Calculated properties

barium metagermanate (P212121), neutral V_Ge center, Ge-rich limit by r²SCAN -> energy of formation 7.96 eV
Gd2Zn(SO4)2(TeO3)2 (P-1), neutral V_Te center, Te-rich limit by r²SCAN -> energy of formation 6.28 eV
Zn4OS3 (P-43m), neutral V_Zn center, Zn-rich limit by r²SCAN -> energy of formation 4.09 eV
Zr2Ge (P-62m), neutral V_Zr center, 3g site at (0.74, 0, 0.5), under Zr-rich conditions by r²SCAN -> energy of formation 2.95 eV
Ti3B4 (Immm), neutral V_B center, 4i, frac. coords. 0 0 0.44, μ_B at the B-rich limit by r²SCAN -> energy of formation 3.68 eV
Bi12SnO20 (I23), neutral O vacancy, site 8c at 0.39 0.39 0.39, O-rich by r²SCAN -> energy of formation 2.56 eV
lanthanum dititanate (Cmc21), neutral V_Ti center, lattice site 4a (0 0.34 0.46), μ_Ti at the Ti-rich limit by r²SCAN -> energy of formation 12.95 eV
MgCd4S5 (I-4), neutral V_Mg center, Mg-rich limit by r2SCAN+rVV10 -> energy of formation 6.02 eV
Cu2(PO4)F (C2/c), neutral V_O center, Wyckoff site 8f, x = 0.18, y = 0.09, z = 0.4, O-rich chemical potential by r²SCAN -> energy of formation 3.95 eV
CaFeF5 (P21/c), neutral V_F center, lattice site 4e, (x, y, z) = (0.39, 0.6, 0.81), at the F-rich chemical potential by r2SCAN+U -> energy of formation 3.85 eV
Ta2Co (I4/mcm), neutral Co vacancy, Co-rich by r²SCAN -> energy of formation 2.60 eV
Bi2Cu2O2SeS (P4mm), neutral V_Se center, Se-rich limit by r²SCAN -> energy of formation 2.55 eV
Ta2NiS5 (Cmcm), neutral S vacancy, site 8f at 0 0.35 0.05, S-rich by r2SCAN+rVV10 -> energy of formation 2.72 eV
CaHfS3 (Pnma), neutral Ca vacancy, Ca-rich by r²SCAN -> energy of formation 7.34 eV
Sc2SiSe (Cmcm), neutral V_Si center, Si-rich limit by r²SCAN -> energy of formation 2.60 eV
Zn2SnSiP4 (I-4), neutral V_Sn center, Sn-rich limit by r²SCAN (remark: ends as P on Sn's site beside a vacancy of P) -> energy of formation 2.91 eV
orthorhombic perovskite sodium magnesium hydride, neutral V_Na center, Na-rich limit by r²SCAN -> energy of formation 3.29 eV
CuAu-ordered copper indium disulfide (P-4m2), neutral V_S center, S-rich limit by r²SCAN -> energy of formation 2.18 eV
Ca2Ir3Al9 (Cmcm), neutral V_Al center, Wyckoff site 8f, x = 0, y = 0.33, z = 0.04, Al-rich chemical potential by r²SCAN -> energy of formation 2.42 eV
CaPdSn (Pnma), neutral V_Pd center, Pd-rich limit by r²SCAN -> energy of formation 1.81 eV
NiAl3 (Pnma), neutral Al vacancy, site 4c at 0.49 0.25 0.92, Al-rich by r²SCAN -> energy of formation 1.61 eV
B20 MnSi (P213), neutral Si vacancy, Si-rich by r²SCAN -> energy of formation 2.10 eV
Pt3Al (I4/mcm), neutral Al vacancy, Al-rich by r²SCAN -> energy of formation 3.80 eV
Sr3ScCrO6 (R-3c), neutral V_O center, O-rich limit by r2SCAN+U -> energy of formation 6.38 eV
cubic perovskite BaFeO3, neutral V_Fe center, Fe-rich limit by r2SCAN+U -> energy of formation 5.47 eV
Mo5Ge3 (I4/mcm), neutral V_Mo center, Wyck. 4b, frac. coords. 0 0.5 0.25, Mo-rich environment by r²SCAN -> energy of formation 0.60 eV
KAlH4P4O14 (P-1), neutral V_H center, 2i, frac. coords. 0.31 1.0 0.62, μ_H at the H-rich limit by r2SCAN+rVV10 -> energy of formation 3.16 eV
La6Ge2PS3 (C2/m), neutral V_S center, 4i, frac. coords. 0.33 0 0.17, μ_S at the S-rich limit by r2SCAN+rVV10 -> energy of formation 5.32 eV
LaY3O6 (Ia-3), neutral V_Y center, Y-rich limit by r²SCAN -> energy of formation 13.30 eV
Cr4As3 (Cm), neutral V_Cr center, lattice site 2a (0.35 0 0.04), μ_Cr at the Cr-rich limit by r²SCAN -> energy of formation 0.38 eV
Ti3Sn7O20 (Cmmm), neutral V_Ti center, Ti-rich growth conditions, 4l position at fractional coordinates 0, 0.5, 0.3 by r²SCAN -> energy of formation 16.28 eV
CuAlTe2 (I-42d), neutral Te vacancy, Te-rich by r2SCAN+rVV10 -> energy of formation 3.23 eV